rev-vdW-DF2 predicts that interstitial O in the subsurface of Si-terminated Mo$_3$Si(110) (most favorable subsurface site in the 2.15–4.3 Å depth range for the most weakly adsorbed atom at a coverage of 4.4 O atoms per nm² (3 per supercell), the rest left on the surface) has a lowest of the three vibrational frequencies of O (host atoms fixed) of 473 cm-1, a vibrational wavenumber of O in the frozen host (intermediate mode of three) of 546 cm-1 and a largest of the three oxygen vibration frequencies in the rigid-lattice approximation of 684 cm-1.

r2SCAN+rVV10 gives wurtzite-type GaN with indium substituted on 25% of the cation sites (zero stress, one Ga$_{36}$In$_{12}$N$_{48}$ special quasirandom structure (SQS)) a crystal density of 6.441 g/cc, an effective IR-active phonon frequency for E ⊥ c of 527 cm-1 and an effective polar phonon frequency (∥ c) of 502 cm-1.

LAK with a full core hole on r2SCAN geometries gives an O atom (neighbours Ga at 1.89 Å (which has 4 O), Ga at 2.09 Å (5 O), In at 2.16 Å (6 O), In at 2.21 Å (5 O)) in amorphous In-Ga oxide (In:Ga = 1:1) (defect-free, quenched sample 3, 1 eV broadening, energy scale calibrated to ZnO's measured peak) (remark: such values missed their lab check; a learned potential made the glass) an O K-edge XANES onset energy at σ = 0.25 Mb of 532.27 eV, an O K-edge absorption centroid position in the 528–548 eV window of 538.74 eV, a location of the 1st of 4 maxima in the O K-edge absorption cross-section of 534.5 eV, a position of the 2nd of 4 oxygen K-edge absorption peaks of 537.3 eV, an O K-edge photoabsorption peak location (no. 3 of 4) of 539.9 eV and an O K-edge XAS peak position (4th of 4 peaks) of 545.1 eV.

r²SCAN gives the Au–vacancy pair in Rh (in the lowest-lying minimum on its diffusion path) (remark: the same calculation in PBEsol missed its lab check) a relaxation volume of -1.4 Å3.

HSE06 gives Pca2₁ Hf$_{0.5}$Zr$_{0.5}$O$_2$ with 3.12% Y on cation sites and 1.56% H on anion sites (0 GPa, Zr$_{16}$Hf$_{15}$YO$_{63}$H quasirandom supercell, single configuration, single domain, 1-axis on the long axis, 3-axis on the polarization vector as defined from cubic fluorite) (remark: not checked against measurements) a C11 of 361 GPa, a C22 of 408 GPa, a C33 of 401 GPa, a C23 of 131 GPa, a C13 of 104 GPa and a C12 of 139 GPa.

LDA gives Ti-alloyed polar Pca2₁ Hf$_{0.5}$Zr$_{0.5}$O$_2$ with Ti on 6.25% of cation sites (Hf$_{15}$Zr$_{15}$Ti$_2$O$_{64}$ SQS (one configuration), (111) film, in-plane strain +3% biaxial, single domain, long axis labelled 1, polarization axis labelled 3 with its sense taken from the fluorite parent) (remark: not checked against measurements; linear only in small strains; functionals disagree widely) an out-of-plane d$_{33}$,f of a substrate-clamped film of 2.67 pm/V.

HSE06 gives C replacing O adjacent to Al replacing Hf in ordered Hf$_{0.5}$Zr$_{0.5}$O$_2$ in Pc (ordered alloy, ground-state structure in each charge state) (remark: the pair may not be bound; its two charges lie on unlike sites or axes; not checked against measurements) a (0/3−) CTL above the VBM of 3.58 eV, a shift per unit pressure of the (0/-3) defect level measured from the valence band edge, E$_T$ − E$_V$ of 6 meV/GPa and a pressure coefficient of the (0/-3) transition level relative to the conduction band, as depth below the CBM of 5 meV/GPa.

scalar-relativistic MP2 predicts that an isolated pair of neutral Y and Mo atoms (lowest electronic state found, relative to the separate atoms) (remark: not checked against measurements; less sure, as one determinant describes the pair poorly) has an interaction energy at a separation of 2 Å of -1.097 eV.

rev-vdW-DF2//r2SCAN+rVV10 predicts that the etch step (*O)3Si(CH3) + HF(g) + NH3(g) → (*O)2SiF(CH3) + *OH + NH3(g) (HF breaking the Si-O back bond, with NH3 as the proton's relay) on amorphous SiO2 with 4.1 Si-CH3 per nm² (at the Si that starts bonded to O at 1.62, O at 1.64, O at 1.67 and C at 1.85 Å, whose 1.62 Å bond breaks, 1.45 nm² cell) (remark: not checked against measurements; a better way to the gas may need less; may include the release of crowding strain; one patch of a glass that a learned potential made; one site of one small amorphous model) has an E$_{des}$ of the gaseous product of 0.52 eV.

r2SCAN molecular dynamics gives the recoil ejection of Si from the surface of clean Si(100)-p(2×2) with buckled dimers (kick 50° from the outward normal at a random open azimuth to the Si atom, which has 3 Si-Si bonds to the surface and is outermost, 1.18 nm² cell at 0 K, one trajectory after a recoil of 14.27 eV) a magnetic moment from the spin density inside the Si's atomic spheres at a simulation time of 8.31 fs of 0.00 μ_B, a magnetic moment from the spin density inside the Si's atomic spheres at a simulation time of 17.1 fs of 0.07 μ_B, a magnetic moment from the spin density inside the Si's atomic spheres at a simulation time of 26.47 fs of 0.00 μ_B, a magnetic moment from the spin density inside the Si's atomic spheres at a simulation time of 37.39 fs of 0.26 μ_B, a magnetic moment from the spin density inside the Si's atomic spheres at a simulation time of 50.84 fs of 0.34 μ_B and a magnetic moment from the spin density inside the Si's atomic spheres at a simulation time of 69.37 fs of 0.39 μ_B.

ωB97M-V/SMD//B3LYP-D4 predicts that the aqueous cleavage of the Ge-H bond of Ge(OH)3-H by OH⁻ (3 further explicit waters, etchant at 1 mol/L, an alternative to the lowest path found, associative path) (remark: this method missed its lab check; ωB97M-V's barriers for Ge and SiGe are far above those from measured etch rates) has a ΔG‡ at 25 °C (maximum rise in G from the reactants or any prior minimum) of 110.1 kJ mol⁻¹.

r²SCAN predicts that a Zn atom (bonded to 4 O; 2.69 Å from the defect) at interstitial H (charge -1; as a hydroxyl; nearest metals In at 2.6 Å, Zn at 2.6 Å, In at 2.6 Å, Zn at 2.7 Å and In at 2.9 Å) in amorphous ternary oxide containing indium and zinc in a mole ratio of 1 to 1 (remark: such values missed their lab check; a learned potential made the glass; it may ionize in a larger cell; metals trap two of the electrons, and in HSE06 such forms are almost never as stable as charge +1) has a zinc-67 quadrupolar coupling C_Q of 23.8 MHz and an asymmetry parameter η of the electric field gradient tensor of 0.47.

r2SCAN+rVV10 predicts that a (11$\bar{2}$0) slab in vacuum with 10 cation layers cleaved from bulk wurtzite GaN (space group P6_3mc) (surface loading of 1 H$_2$O for every 29 Å² of each face) (remark: not checked against measurements) has a cation layer 1–2 spacing (surface layer = 1, avg. of both sides) of 1.493 Å, a cation layer 2–3 spacing (surface layer = 1, avg. of both sides) of 1.621 Å, a cation layer 3–4 spacing (surface layer = 1, avg. of both sides) of 1.580 Å, a cation layer 4–5 spacing (surface layer = 1, avg. of both sides) of 1.595 Å and a cation layer 5–6 spacing (surface layer = 1, avg. of both sides) of 1.588 Å.

LDA on rescaled PBEsol geometries gives the step along [011] on the Al-ended (100) surface of NiAl in Pm-3m (unreconstructed, one layer high, from the vicinal (3 -1 1) surface with terraces 6.1 Å wide, lowest-energy edge termination in PBEsol at midway chemical potentials, whose least coordinated atom is Al with 7 neighbours, with 1 fewer Al atom per period than the crystal and its terraces would have) (remark: such dipoles came out smaller than the few measured ones) a step dipole moment per repeat unit (positive when it reduces the work function) of -0.216 D.

r2SCAN+rVV10 with HSE06 band edges predicts that Sn on S's site in 2H-MoS2 in P63/mmc (in the growth that favours it most, with chemical potentials relative to the elements of 0 eV for Sn and -1.49 eV for S) (remark: not converged with the cell's size; the defect may not keep this charge in a larger cell; not checked against measurements) has a defect formation energy of the +2 charge state for E$_F$ at the valence band edge of 1.73 eV.

r²SCAN gives polar orthorhombic (Pca21) HfO$_2$ with Sr on 3.12% of the cation sites and compensating vacancies on 1.56% of the O sites (zero stress, one Hf$_{31}$SrO$_{63}$ special quasirandom structure (SQS)) (remark: not checked against measurements) an a lattice parameter of 5.259 Å, a cell parameter b of 5.035 Å and a c lattice parameter of 5.083 Å.